Calculated properties

Crystal, Space group, Case, Method, Remark, Formation energy [eV]
intermetallic Hf4CuZn3, #123, "point defect Hf_Cu^{0}, supercell size: 32 atoms, reference: pure elements", HSE06, doubtful: it includes the strain energy of another functional's geometry, 1.61
intermetallic YCu3Ga2, #194, "point defect V_Cu^{0} (7-fold site), supercell size: 36 atoms, reference: pure elements", mBEEF, doubtful: it includes the strain energy of another functional's geometry, 0.84
intermetallic Ta6W5Ru, #71, "point defect Ru_W^{0} (site 3 of 3), supercell size: 24 atoms, reference: pure elements", LDA, doubtful: it includes the strain energy of another functional's geometry, -0.58
TaNb2N3, Imm2, "neutral N vacancy (site 2 of 4), 24-atom cell, from the pure elements", HSE06, doubtful: it includes the strain energy of another functional's geometry, 5.05
intermetallic TiMoCo6, #123, "point defect Ti_Co^{0} (next to 8 Co and 4 Ti), supercell size: 32 atoms, reference: pure elements", PBEsol, -, 0.27
rubidium sodium copper phosphide (RbNaCuP), #11, "point defect Cu_Na^{0}, supercell size: 32 atoms, reference: pure elements", HSE06, doubtful: it includes the strain energy of another functional's geometry, 0.79
B6N3P2As, #156, "point defect N_P^{0} (site 2 of 2), supercell size: 48 atoms, reference: pure elements", PBEsol, -, -1.29
barium strontium zinc fluoride (BaSr2ZnF8), #10, "point defect V_Sr^{0}, supercell size: 36 atoms, reference: pure elements", AM05, doubtful: it includes the strain energy of another functional's geometry, 12.76
intermetallic RhCu2In, #119, "point defect In_Rh^{0}, supercell size: 32 atoms, reference: pure elements", PBEsol, -, 1.43
intermetallic Sc4IrZn3, #123, "point defect Sc_Zn^{0} (site 1 of 3), supercell size: 32 atoms, reference: pure elements", MACE-MPA-0 (machine-learned potential), -, 1.48
lanthanum rhodium gallium silicide (La2Rh3GaSi4), #115, "point defect Si_i^{0}, supercell size: 30 atoms, reference: pure elements", r2SCAN, -, 1.49
intermetallic Mg4Au2In, #166, "point defect Mg_i^{0}, supercell size: 28 atoms, reference: pure elements", r2SCAN, -, 0.10
Sn2Pt3S3Se7, #156, "point defect Pt_i^{0}, supercell size: 45 atoms, reference: pure elements", rVV10, "doubtful: the cells may differ in a second way, such as a distortion that only some of them made, so their differences needn't come from the stated change", 0.82
Te3Se4, C2/m, "neutral Se-on-Te antisite (site 1 of 2), 35-atom cell, Te-rich", PET-OMat-S+D3(BJ) (machine-learned potential), -, 0.09
La2Zr2GeO9, #12, "point defect Ge_Zr^{0} (site 1 of 2), supercell size: 28 atoms, reference: pure elements", PBEsol, -, 4.83
manganese copper telluride (MnCu3Te4), #215, "point defect V_Mn^{0}, supercell size: 32 atoms, reference: pure elements", PBEsol, -, 1.54